Calculated properties

C8H19AlCl2N2 (space group P21); r2SCAN+rVV10; principal component of the electric field gradient at the aluminum site -3.87 ×10²¹ V/m²; (V_xx − V_yy)/V_zz at the Al site 0.32; magnitude of the Al quadrupole coupling constant 13.7 MHz; highest ν_NQR(Al) 4.04 MHz